{"compound": "Ag2HgS3SeSn(11-1) slab", "space_group": "Cm", "method": "DFT (r2SCAN)", "surface energy σ [J/m^2]": 0.32}
{"compound": "intermetallic V8MoTc2(111) slab", "space_group": "C2/m", "method": "DFT (r2SCAN)", "surface energy σ [J/m^2]": 3.16}
{"compound": "intermetallic Zr4MoZn3(104) slab", "space_group": "P4/mmm", "method": "DFT (r2SCAN)", "surface energy σ [J/m^2]": 1.87}
{"compound": "MgZr2Ag", "space_group": "P4/mmm", "system": "(100) surface", "method": "DFT (r2SCAN)", "surface energy σ [J/m^2]": 1.39}